dehydrated a-SiO2 surface carrying free OH groups (1.4 per nm²) alongside strained, exposed Si atoms, C atom (in C3H7Cl2Si; bonded to 3 H and C) of reacted Si(nPr)Cl3 (split into C3H7Cl2Si (on O) and Cl (on Si)), at a coverage of 0.69/nm² by PBEsol ΔSCF on r2SCAN+rVV10 geometries (remark: not checked against measurements; one small patch, and a learned potential made the glass; the surface is metastable, as it has a lower form; other products may be lower) => core-level C 1s binding-energy shift (relative to C bonded to 3 H and C in gaseous Si(nPr)Cl3) -0.37 eV